Q: What does r2SCAN+rVV10 give for Fr2MnVS4 (C2/c)?
A: The mean Bader charge (Fr) is 0.84 e, the mean Bader charge (Mn) is 1.11 e, the mean Bader charge (V) is 1.51 e and the mean Bader charge (S) is -1.07 e.

Q: What does r2SCAN+rVV10 shifted to the HSE06 gap give for K8P2Po (Immm)?
A: The calculated onset above band gap is 0.25 eV, the onset of direct absorption at 10 per μm is 2.18 eV, the direct absorption at 589 nm is 9.0 per μm and the efficiency of an ideal solar cell 0.5 μm thick by direct absorption is 26.7 %.

Q: What does r²SCAN give for lithium triniobate (P21/c)?
A: The bulk modulus is 106 GPa.

Task: estimate the r²SCAN result for Mo2Si (I4/mcm).
Answer: absorption of a small sphere in water (400 to 700 nm) 12 μm²/μm³ and absorption of a small sphere in water (700 to 1350 nm) 4.5 μm²/μm³

Task: estimate the r²SCAN result for Y2V4Al3N3 (C2/c).
Answer: mean Bader basin volume (Y) 14.1 Å³, mean Bader basin volume (V) 11.1 Å³, mean Bader basin volume (Al) 20.1 Å³ and mean Bader basin volume (N) 11.3 Å³

Task: estimate the r²SCAN result for Ba6Ag5Au (Cmmm).
Answer: mean Bader basin volume (Ba) 29.6 Å³, mean Bader basin volume (Ag) 37.1 Å³ and mean Bader basin volume (Au) 39.0 Å³

Q: What does r²SCAN give for Ca2Si9B36C (Cm)?
A: The mean Bader charge (Ca) is 1.44 e, the mean Bader charge (Si) is 1.18 e, the mean Bader charge (B) is -0.31 e and the mean Bader charge (C) is -2.41 e.

Q: What does r2SCAN+rVV10 give for AgBi3Se5 (C2/m)?
A: The hole mass (along b) is 0.37 m_e, the hole mass (at 21° from the normal to the bc plane) is 0.46 m_e and the hole mass (at 15° from [10−1]) is 1.1 m_e.

Task: estimate the r²SCAN result for Pu3Pb (Pm-3m).
Answer: site moments (Pu) 5.59 μB and site moments (Pb) -0.24 μB

Task: estimate the r²SCAN result for Cu4AgAu3 (I4/mmm).
Answer: states at Fermi level with spin-orbit coupling 0.29 per eV per atom

Q: What does r²SCAN give for CmMo2O7F (P2/c)?
A: The energy above hull is 18 meV/atom, the cohesive energy is 5.87 eV/atom, the density is 5.51 g/cm³, the net moment is 0.00 μB per formula unit and the formation energy with spin-orbit coupling is -2.610 eV/atom.

Q: What does r²SCAN give for Sr2Ir3PdSn4 (P-4m2)?
A: The mean Bader basin volume (Sr) is 18.8 Å³, the mean Bader basin volume (Ir) is 27.6 Å³, the mean Bader basin volume (Pd) is 21.9 Å³ and the mean Bader basin volume (Sn) is 20.9 Å³.